First-principles data

With r²SCAN, we obtain for Sr2GeS4 [P21/m, no. 11] a density of 3.52 g/cm³, an E_compound − E_competing phases of -43 meV/atom and a cohesion energy of 4.39 eV/atom. When Sr2GeS4 (P21/m) is measured, the density is 3.51 g/cm³ (monoclinic). With Meep, on r²SCAN, we obtain for Zn2Ru2SrB [P4/mmm, no. 123] a wire-grid polarizer extinction ratio at 248 nm of 17.3 dB and a wire-grid polarizer transmittance at 248 nm of 42 %. Calculations on Ga4TiO8 [C2/m] with r²SCANh yield a calculated bandgap of 3.97 eV. With r²SCAN, we obtain for ErPtGe [Pnma] a line resistivity at 8 nm linewidth and 300 K (square cross-section, r2SCAN) of 36.2 uOhm cm. Calculations on MgBaTe2 [Pnma, no. 62] with r²SCAN+rVV10 yield a net magnetic moment μ of 0.00 μB/atom. With r²SCAN+rVV10, we obtain for SnCdAsP [I212121, no. 24] a density of 5.28 g/cm³, an E_compound − E_competing phases of 4 meV/atom and a cohesion energy of 3.01 eV/atom. Calculations on Hf2ZrC3 [P-3m1] with phonons alone in PBEsol, at 300 K yield an electron mean free path at 300 K of 22.7 nm. Calculations on Y5TlTe5 [Cm, no. 8] (temperature: 300) with r²SCAN yield a 4ph scattering rate Γ_4ph normalised by the total rate for heat-carrying modes at 300 K (BTE with r2SCAN force constants) of 6.0 % and a MFP below which phonons contribute 50% of κ_lat at 300 K (r²SCAN, BTE) of 46.7 nm. With r²SCAN+rVV10, we obtain for a (001)-oriented surface of matlockite (lead fluorochloride) a surface energy γ of 0.28 J m-2. Calculations on NaNbN2 [R-3m] with Meep, on r²SCAN with the gap of HSE06 yield a metalens zone efficiency at 532 nm of 9.9 %. With r²SCAN+rVV10, we obtain for the ScCu2Te3 (40-1) surface [C2/m, no. 12] a surface energy γ of 0.43 J m-2. With HSE, we obtain for defect chalcopyrite cadmium indium selenide [I-4, no. 82] a HSE06 Fermi surface complexity factor for electrons of 0.9, a HSE06 conduction-band effective mass in the light-mass direction of 0.15 m0, a HSE06 electron effective mass along the heaviest direction of 0.19 m0, a minimum vertical separation between the two lowest conduction bands near the CBM (HSE06) of 1.78 eV, an assured N_v*K* for electrons (HSE06) of 0.9 and an assured m*_DOS,e (HSE06) of 0.15 m0.